PBEsol gives hcp hafnium (-0.75% equibiaxial strain in (101̄0)) a N(E) within ~0.2 eV of EF of 0.787 states/eV per atom, a mean Fermi velocity ⟨vF⟩ of 3.966 10⁵ m/s, an energy difference ΔE with respect to the unstrained lattice of 1.957 meV per atom and a direction-averaged in-plane stress σip (positive for tension) of -1.771 GPa.
LAK predicts that trigonal VTaNb₂N₄ (P3m1) has a N(E) within ~0.2 eV of EF of 0.063 states/eV per atom.
SCAN gives cubic VPd₃ (Pm3̄m) (remark: not the ground state) a N(E) within ~0.2 eV of EF of 0.772 states/eV per atom, a mean Fermi velocity ⟨vF⟩ of 3.062 10⁵ m/s, a spin polarisation of the electronic states near the Fermi level of 57.66 % and a highest spin moment of any atom of 1.580 μ_B.
r2SCAN gives monoclinic SrLuAl₄Ge₄ (P2/m) a N(E) within ~0.2 eV of EF of 0.195 states/eV per atom.
PBEsol predicts that trigonal SbBN₂ (P3m1) has a N(E) within ~0.2 eV of EF of 0.231 states/eV per atom and a mean Fermi velocity ⟨vF⟩ of 4.482 10⁵ m/s.
rSCAN predicts that hexagonal BaAu₅ (P6/mmm) (remark: doubtful) has a N(E) within ~0.2 eV of EF of 0.460 states/eV per atom.
PBEsol gives tetragonal Mn₃NiAs (P4/mmm) (remark: not the ground state) a N(E) within ~0.2 eV of EF of 0.799 states/eV per atom and a spin polarisation of the electronic states near the Fermi level of -50.14 %.
PBE+rVV10L predicts that In3SbSe3Te3 (Pm) (on the lattice of Bi3SbSe3Te3) has a N(E) within ~0.2 eV of EF of 0.194 states/eV per atom.
PBEsol gives Li2CdGe (Fm-3m) a N(E) within ~0.2 eV of EF of 0.327 states/eV per atom.
r2SCAN+rVV10+SOC predicts that trigonal NbWS₃Se (P3m1) (ε_[112̄0] = +2%, uniaxial) has a N(E) within ~0.2 eV of EF of 0.449 states/eV per atom.
r2SCAN gives trigonal Hf₂MoN₃ (P3̄m1) a N(E) within ~0.2 eV of EF of 0.435 states/eV per atom.
PBE gives tetragonal Sr₂ZrRuO₆ (I4/m) (+1.5% [100] uniaxial strain, lateral dimensions fixed) a N(E) within ~0.2 eV of EF of 0.276 states/eV per atom, a spin polarisation of the electronic states near the Fermi level of -99.14 %, a highest spin moment of any atom of 1.096 μ_B, an energy difference ΔE with respect to the unstrained lattice of 2.114 meV per atom and a uniaxial stress (tension positive) of 3.511 GPa.